First-principles data

Q: What does DFT-HSE06 give for orthorhombic AgAl4Se7 (space group Pmn2_1)?
A: The calculated smallest valence-to-conduction band separation at the same k-point is 0.36 eV.

Q: What does DFT-HSE06 give for magnetoplumbite-type SrGa12O19?
A: The calculated smallest valence-to-conduction band separation at the same k-point is 3.99 eV and the calculated Eg (with SOC) is 4.00 eV.

Task: estimate the DFT-HSE06 result for tetragonal NaInSnSe4 (space group I-4).
Answer: calculated smallest valence-to-conduction band separation at the same k-point 2.47 eV, calculated Eg (with SOC) 2.38 eV and calculated smallest direct gap including spin–orbit coupling (SOC) 2.38 eV

Q: What does DFT-HSE06 give for Rb2Ce(BO3)2 (space group R-3m)?
A: The calculated smallest valence-to-conduction band separation at the same k-point is 3.12 eV and the calculated Eg (with SOC) is 3.04 eV.

Q: What does DFT-HSE06 give for Ce2Ta2O7Cl2 (space group C2/m)?
A: The calculated smallest valence-to-conduction band separation at the same k-point is 2.56 eV.

Q: What does DFT-HSE06 give for Cs4TeO5 (space group I4)?
A: The calculated smallest valence-to-conduction band separation at the same k-point is 3.48 eV, the calculated Eg (with SOC) is 3.48 eV and the calculated smallest direct gap including spin–orbit coupling (SOC) is 3.48 eV.

Q: What does DFT-HSE06 give for trigonal SrCa3N2I2 (space group P3m1)?
A: The calculated smallest valence-to-conduction band separation at the same k-point is 3.30 eV, the calculated Eg (with SOC) is 3.15 eV and the calculated smallest direct gap including spin–orbit coupling (SOC) is 3.15 eV.

Q: What does DFT-HSE06 give for KMo(SO4)2 (space group P-3)?
A: The calculated smallest valence-to-conduction band separation at the same k-point is 4.79 eV.

Task: estimate the DFT-HSE06 result for orthorhombic Ca2GeP2 (space group Cmc2_1).
Answer: calculated smallest valence-to-conduction band separation at the same k-point 1.05 eV and calculated Eg (with SOC) 0.66 eV

Q: What does r²SCAN+rVV10 give for trigonal TlTaO3 (space group P-31c)?
A: The calculated smallest valence-to-conduction band separation at the same k-point is 3.48 eV and the calculated Eg (with SOC) is 2.20 eV.

Q: What does GW (G₀W₀@r²SCAN) give for orthorhombic perovskite BiInO3 (space group Pna2_1)?
A: The calculated smallest valence-to-conduction band separation at the same k-point is 4.53 eV, the Z_VBM is 0.76, the Z(CBM) is 0.81, the calculated Eg (with SOC) is 4.01 eV and the calculated smallest direct gap including spin–orbit coupling (SOC) is 4.09 eV.

Q: What does r²SCAN+rVV10 give for monoclinic K2MnZr2S6 (space group C2/m)?
A: The calculated smallest valence-to-conduction band separation at the same k-point is 1.29 eV.

Task: estimate the DFT-HSE06 result for C8H13Br2NO4 (space group P21).
Answer: calculated smallest valence-to-conduction band separation at the same k-point 4.58 eV and calculated Eg (with SOC) 4.53 eV

Task: estimate the DFT-HSE06 result for orthorhombic Fr2CuCrS4 (space group Fddd).
Answer: calculated smallest valence-to-conduction band separation at the same k-point 1.17 eV

Task: estimate the r²SCAN+U result for orthorhombic Bi3CrO7 (space group C222_1).
Answer: calculated smallest valence-to-conduction band separation at the same k-point 0.22 eV and calculated Eg (with SOC) 0.14 eV

Q: What does DFT-HSE06 give for rhombohedral CaGa2Br6 (space group R3)?
A: The calculated smallest valence-to-conduction band separation at the same k-point is 4.18 eV and the calculated Eg (with SOC) is 4.07 eV.

Q: What does DFT-HSE06 give for Al2AmCmO6 (space group Imm2)?
A: The calculated smallest valence-to-conduction band separation at the same k-point is 3.15 eV.

Task: estimate the DFT-HSE06 result for alpha-Co2P2O7 (space group P21/c).
Answer: calculated smallest valence-to-conduction band separation at the same k-point 4.66 eV

Q: What does DFT-HSE06 give for Cs2Mn(CO3)2 (space group R-3m)?
A: The calculated smallest valence-to-conduction band separation at the same k-point is 5.58 eV.

Q: What does DFT-HSE06 give for triclinic TlPdF6 (space group P-1)?
A: The calculated smallest valence-to-conduction band separation at the same k-point is 2.31 eV.

Q: What does r²SCAN+rVV10 give for monoclinic Cs3SmP2S8 (space group P2_1/c) (remark: 4f levels left out)?
A: The calculated smallest valence-to-conduction band separation at the same k-point is 2.51 eV.

Task: estimate the DFT-HSE06 result for cubic Na6MgF8 (space group Fm-3m).
Answer: calculated smallest valence-to-conduction band separation at the same k-point 8.74 eV and calculated Eg (with SOC) 8.72 eV

Q: What does DFT-HSE06 give for triclinic Na8CmO6 (space group P-1)?
A: The calculated smallest valence-to-conduction band separation at the same k-point is 1.60 eV and the calculated Eg (with SOC) is 1.43 eV.

Q: What does DFT-HSE06 give for EuMnSbF (space group P4/nmm)?
A: The calculated smallest valence-to-conduction band separation at the same k-point is 1.36 eV.